Simulation summary

formula	space group	system	theory	result
BiTe3	R3m, #160	-	DFT (r2SCAN)	DOS within ~0.2 eV of EF 0.642 states/eV per atom; average electron speed at the Fermi level 7.610 10⁵ m/s
Sn2ZrHfTe8	-	nanosheet	DFT (PBE)	DOS within ~0.2 eV of EF 0.312 states/eV per atom